First-principles data

- amorphous oxide of In and Zn in the atomic ratio 1:5, O atom (bonded to 1 In and 3 Zn at 1.94 to 2.33 Å), defect-free, melt-quenched sample 6: r2SCAN with semicore states (remark: such values missed their lab check; a learned potential made the glass) ¹⁷O quadrupole coupling C_Q (eQV_zz/h) -2.40 MHz
- amorphous oxide of Ga and Zn in the atomic ratio 1:2, O atom (bonded to 1 Ga and 2 Zn; 3.77 Å from the defect) at an O vacancy holding one H (charge -1; as H on metal; the missing O was bonded to 1 Ga and 3 Zn; nearest metals Ga at 1.8 Å, Zn at 2.1 Å, Zn at 2.2 Å, Zn at 2.8 Å and Zn at 3.2 Å): DFT (r2SCAN) (remark: such values missed their lab check; a learned potential made the glass; metals trap two of the electrons, and in HSE06 such forms are almost never as stable as charge +1; the sign means little, as η is near 1) ¹⁷O quadrupole coupling C_Q (eQV_zz/h) 4.65 MHz, EFG asymmetry parameter η 0.95
- amorphous oxide of Ga and Zn in the atomic ratio 1:1, O atom (bonded to 1 Ga and 2 Zn; 2.58 Å from the defect) at interstitial H (charge -1; as H on metal; nearest metals Zn at 1.6 Å, Zn at 2.0 Å, Zn at 3.2 Å, Ga at 3.2 Å and Zn at 3.5 Å): LAK on r2SCAN geometries (remark: such values missed their lab check; a learned potential made the glass; usually not the lowest form at this charge) ¹⁷O quadrupole coupling C_Q (eQV_zz/h) 4.58 MHz
- a-InGaZnO4 (cooling rate 3 K/ps), O atom (neighbours Ga at 1.82 Å (which has 4 O), Zn at 1.92 Å (4 O), In at 2.10 Å (4 O); 2.59 Å from the defect) at an O vacancy with one H 2.1 Å away (charge -1; as H on metal; the missing O was bonded to 2 In, 1 Ga and 1 Zn; the metals nearest to the vacant site are In at 1.3 Å, In at 2.1 Å, Ga at 2.3 Å, Zn at 2.7 Å and Ga at 3.4 Å): DFT (r2SCAN) (remark: such values missed their lab check; a learned potential made the glass; metals trap two of the electrons, and in HSE06 such forms are almost never as stable as charge +1) ¹⁷O quadrupole coupling C_Q (eQV_zz/h) 4.77 MHz, EFG asymmetry parameter η 0.50
- amorphous oxide of In and Zn in the atomic ratio 5:1, O atom (bonded to 3 In and 1 Zn at 2.11 to 2.31 Å), defect-free, melt-quenched sample 5: LAK on r2SCAN geometries (remark: such values missed their lab check; a learned potential made the glass) ¹⁷O quadrupole coupling C_Q (eQV_zz/h) 2.98 MHz
- amorphous oxide of In and Ga in the atomic ratio 1:2, O atom (bonded to 1 In and 2 Ga at 1.83 to 2.16 Å), defect-free, melt-quenched sample 4: LAK on r2SCAN geometries (remark: such values missed their lab check; a learned potential made the glass) ¹⁷O quadrupole coupling C_Q (eQV_zz/h) 4.73 MHz
- amorphous mixed oxide of indium, gallium and zinc in the atomic proportions 3:1:1, O atom (bonded to 2 In, 1 Ga and 1 Zn at 1.92 to 2.22 Å), defect-free, melt-quenched sample 8: r2SCAN with semicore states (remark: such values missed their lab check; a learned potential made the glass) ¹⁷O quadrupole coupling C_Q (eQV_zz/h) 3.06 MHz
- amorphous oxide of In and Ga in the atomic ratio 1:1, O atom (bonded to 3 Ga; 3.07 Å from the defect) at an O vacancy (charge +2; the missing O was bonded to 3 Ga; nearest metals Ga at 2.2 Å, Ga at 2.2 Å, Ga at 2.8 Å, Ga at 2.9 Å and Ga at 3.5 Å): HSE06 on r2SCAN geometries (remark: such values missed their lab check; a learned potential made the glass) ¹⁷O quadrupole coupling C_Q (eQV_zz/h) 6.48 MHz
- amorphous mixed oxide of indium, gallium and zinc in the atomic proportions 2:3:1, O atom (bonded to 2 In and 1 Ga; 3.89 Å from the defect) at interstitial H (charge -1; as a hydroxyl; nearest metals Ga at 2.3 Å, Ga at 2.4 Å, In at 2.7 Å, In at 2.8 Å and In at 3.0 Å): LAK on r2SCAN geometries (remark: such values missed their lab check; a learned potential made the glass; metals trap two of the electrons, and in HSE06 such forms are almost never as stable as charge +1; includes a lasting rearrangement of the glass) ¹⁷O quadrupole coupling C_Q (eQV_zz/h) 3.32 MHz
- amorphous oxide of Ga and Zn in the atomic ratio 5:1, O atom (bonded to 3 Ga and 1 Zn; 3.25 Å from the defect) at an O vacancy holding two H (charge +2; as one H on metal and a hydroxyl; the missing O was bonded to 3 Ga; nearest metals Ga at 1.9 Å, Ga at 2.0 Å, Ga at 2.1 Å, Zn at 3.0 Å and Ga at 3.1 Å): HSE06 on r2SCAN geometries (remark: such values missed their lab check; a learned potential made the glass) ¹⁷O quadrupole coupling C_Q (eQV_zz/h) 2.94 MHz
- amorphous oxide of Ga and Zn in the atomic ratio 1:5, O atom (bonded to 4 Zn; 3.24 Å from the defect) (the lower in coupling of 2 such) at an O vacancy (charge 0; the missing O was bonded to 4 Zn; nearest metals Zn at 1.5 Å, Zn at 1.5 Å, Zn at 1.9 Å, Zn at 2.4 Å and Zn at 3.4 Å): HSE06 on r2SCAN geometries (remark: such values missed their lab check; a learned potential made the glass) ¹⁷O quadrupole coupling C_Q (eQV_zz/h) 1.65 MHz
- amorphous In-Ga-Zn oxide (In:Ga:Zn = 1:4:1), O atom (bonded to 2 In and 1 Zn; to 2 In, 1 Ga and 1 Zn without the defect; 2.87 Å from the defect) at an O vacancy (charge +2; the missing O was bonded to 2 Ga and 2 Zn; nearest metals Ga at 2.0 Å, Zn at 2.4 Å, Ga at 2.8 Å, Zn at 2.9 Å and Zn at 3.3 Å): LAK on r2SCAN geometries (remark: such values missed their lab check; a learned potential made the glass) ¹⁷O quadrupole coupling C_Q (eQV_zz/h) -2.03 MHz
- amorphous mixed oxide of indium, gallium and zinc in the atomic proportions 3:2:1, O atom (bonded to 2 In and 1 Ga; 3.11 Å from the defect) at an O vacancy (charge 0; the missing O was bonded to 1 In, 1 Ga and 1 Zn; nearest metals Zn at 1.6 Å, Ga at 1.6 Å, In at 2.2 Å, Ga at 3.2 Å and Ga at 3.7 Å): HSE06 on r2SCAN geometries (remark: such values missed their lab check; a learned potential made the glass) ¹⁷O quadrupole coupling C_Q (eQV_zz/h) 4.62 MHz
- Ga2O3 in the amorphous state, O atom (bonded to 3 Ga; 2.29 Å from the defect) at interstitial H (charge -1; as H on metal; nearest metals Ga at 1.6 Å, Ga at 2.8 Å, Ga at 2.9 Å, Ga at 3.0 Å and Ga at 3.2 Å): DFT (r2SCAN) (remark: such values missed their lab check; a learned potential made the glass; usually not the lowest form at this charge) ¹⁷O quadrupole coupling C_Q (eQV_zz/h) 5.55 MHz, EFG asymmetry parameter η 0.87
- amorphous In-Zn oxide (In:Zn = 2:1), O atom (bonded to 3 In and 1 Zn; 3.99 Å from the defect) at interstitial H (charge -1; as a hydroxyl; nearest metals Zn at 2.4 Å, In at 2.8 Å, In at 2.9 Å, In at 3.0 Å and In at 3.1 Å): HSE06 on r2SCAN geometries (remark: such values missed their lab check; a learned potential made the glass; metals trap two of the electrons, and in HSE06 such forms are almost never as stable as charge +1) ¹⁷O quadrupole coupling C_Q (eQV_zz/h) 2.35 MHz
- amorphous In-Ga-Zn oxide (In:Ga:Zn = 2:1:3), O atom (bonded to 1 In, 1 Ga and 2 Zn; 3.45 Å from the defect) at an O vacancy (charge 0; the missing O was bonded to 2 In and 1 Zn; nearest metals In at 1.7 Å, In at 2.2 Å, Zn at 2.4 Å, In at 3.0 Å and In at 3.1 Å): LAK on r2SCAN geometries (remark: such values missed their lab check; a learned potential made the glass) ¹⁷O quadrupole coupling C_Q (eQV_zz/h) 2.30 MHz
- amorphous oxide of In and Ga in the atomic ratio 1:5, O atom (bonded to 3 Ga; 3.06 Å from the defect) at interstitial H (charge +1; as a hydroxyl; nearest metals Ga at 2.3 Å, Ga at 2.5 Å, In at 2.8 Å, Ga at 2.8 Å and In at 3.3 Å): LAK on r2SCAN geometries (remark: such values missed their lab check; a learned potential made the glass; includes a lasting rearrangement of the glass) ¹⁷O quadrupole coupling C_Q (eQV_zz/h) 4.69 MHz
- amorphous oxide of In and Ga in the atomic ratio 2:1, O atom (bonded to 3 In and 2 Ga; 3.36 Å from the defect) at an O vacancy (charge 0; the missing O was bonded to 2 In and 2 Ga; nearest metals Ga at 1.6 Å, Ga at 1.7 Å, In at 2.6 Å, In at 2.8 Å and Ga at 3.4 Å): DFT (r2SCAN) (remark: such values missed their lab check; a learned potential made the glass; includes a lasting rearrangement of the glass) ¹⁷O quadrupole coupling C_Q (eQV_zz/h) 2.19 MHz, EFG asymmetry parameter η 0.55
- amorphous oxide of In and Ga in the atomic ratio 3:1, O atom (bonded to 2 In and 2 Ga; 3.67 Å from the defect) at interstitial H (charge +1; as a hydroxyl; nearest metals Ga at 2.5 Å, In at 2.6 Å, In at 2.9 Å, In at 3.0 Å and In at 3.1 Å): HSE06 on r2SCAN geometries (remark: such values missed their lab check; a learned potential made the glass) ¹⁷O quadrupole coupling C_Q (eQV_zz/h) -2.80 MHz
- amorphous oxide of In and Zn in the atomic ratio 1:2, O atom (bonded to 4 Zn at 1.83 to 2.13 Å), defect-free, melt-quenched sample 6: r2SCAN with semicore states (remark: such values missed their lab check; a learned potential made the glass) ¹⁷O quadrupole coupling C_Q (eQV_zz/h) 2.29 MHz
- amorphous In-Ga-Zn oxide (In:Ga:Zn = 2:1:2), O atom (bonded to 3 In and 1 Zn at 1.96 to 2.63 Å), defect-free, quenched sample 6: r2SCAN with semicore states (remark: such values missed their lab check; a learned potential made the glass) ¹⁷O quadrupole coupling C_Q (eQV_zz/h) 5.01 MHz
- amorphous mixed oxide of indium, gallium and zinc in the atomic proportions 2:1:1, O atom (bonded to 1 In, 1 Ga and 1 Zn at 1.81 to 2.10 Å), defect-free, melt-quenched sample 8: r2SCAN with semicore states (remark: such values missed their lab check; a learned potential made the glass) ¹⁷O quadrupole coupling C_Q (eQV_zz/h) 5.20 MHz
- amorphous mixed oxide of indium, gallium and zinc in the atomic proportions 1:3:6, O atom (bonded to 1 In, 1 Ga and 2 Zn at 1.89 to 2.36 Å), defect-free, melt-quenched sample 6: r2SCAN with semicore states (remark: such values missed their lab check; a learned potential made the glass) ¹⁷O quadrupole coupling C_Q (eQV_zz/h) 3.42 MHz
- amorphous mixed oxide of indium, gallium and zinc in the atomic proportions 1:1:4, O atom (bonded to 1 Ga and 3 Zn; 3.81 Å from the defect) at interstitial H (charge -1; as H on metal; nearest metals Zn at 1.8 Å, Ga at 1.8 Å, Zn at 2.2 Å, Zn at 2.5 Å and Zn at 2.7 Å): DFT (r2SCAN) (remark: such values missed their lab check; a learned potential made the glass; usually not the lowest form at this charge) ¹⁷O quadrupole coupling C_Q (eQV_zz/h) -1.96 MHz, EFG asymmetry parameter η 0.57